Calculated properties

BaLuF5 (P4/mmm) by r2SCAN meta-GGA => crystal density 7.03 g/cm^3, energy above the lowest-energy combination of other phases 35 meV per atom, atomization energy per atom 5.84 eV/atom
Ca4CoO5 (#160) by r2SCAN+U+rVV10 => crystal density 3.81 g/cm^3